First-principles data

With PBEsol, we obtain for the (100) surface of CsCuSe in Cmcm (5.4 Å film) a surface energy of 0.22 J/m².
Calculations on a (1 0 0)-oriented surface of Cs2CaI4 in I4/mmm (12.1 Å film) with HSE06 yield a surface energy of 0.09 J/m².
With PBEsol, we obtain for a (1 0 0)-oriented surface of tritin tetroxide in Pbam (10.9 Å film) a surface energy of 0.27 J/m².
With HSE06, we obtain for a (0 0 1)-oriented surface of W4Mo4Cr in Fmmm (13.2 Å film) (remark: doubtful: it includes the strain energy of another functional's geometry) a surface energy of 3.40 J/m².